When Ga₂Se₅ (space group I4/m) (gap: HSE06, wavelength: 800, thickness: 500) is calculated with r²SCAN+rVV10 with independent particles and HSE06's gap, at 800 nm, the n at 800 nm (for ħω < direct E_g) is 3.419 and the birefringence Δn at 800 nm for a photon energy below the direct gap is 0.907.